DFT-r2SCAN gives Co2 N3 Sc1 Sr2 (P2/m) a crystal density of 4.87 g/cm^3, a signed distance to the hull of all other phases (positive above) of 95 meV/atom, a cohesive energy E_c of 4.83 eV per atom and a DOS at E_F of 0.04 per eV per atom.
r2SCAN+rVV10 gives Bi5 Ga3 (I4/mmm) a crystal density of 9.31 g/cm^3, a signed distance to the hull of all other phases (positive above) of 141 meV/atom, a cohesive energy E_c of 2.59 eV per atom and a DOS at E_F of 0.49 per eV per atom.
DFT-r2SCAN predicts that N3 W1 Y1 (Cmme) has a crystal density of 5.09 g/cm^3, a signed distance to the hull of all other phases (positive above) of 259 meV/atom and a cohesive energy E_c of 6.25 eV per atom.
DFT-r2SCAN gives Cr1 Ge3 (P42/mnm) a crystal density of 6.63 g/cm^3, a signed distance to the hull of all other phases (positive above) of 235 meV/atom, a cohesive energy E_c of 3.55 eV per atom and a DOS at E_F of 0.46 per eV per atom.